DFT (r2SCAN) run on PuIn3 in No. 221 finished: density of electronic states g(E) within roughly 0.4 eV on either side of the Fermi level = 1.615 states/eV per atom, largest atomic spin magnetic moment = 5.558 μB
PET-MAD-S 1.6 (machine-learned potential) run on Be2Ge2P3Bi in No. 5 finished: mean atomic volume = 19.7 Å3/atom
DFT-PBEsol run on K2TaBiSe6 in R3 (remark: doubtful: the cells may differ in a second way, such as a distortion that only some of them made, so their differences needn't come from the stated change) finished: E_f = -0.55 eV atom⁻¹
DFT (LDA) run on beta1-Cu3Al in No. 225, +0.5% uniaxial strain along [111] finished: mean atomic volume = 11.7 Å3/atom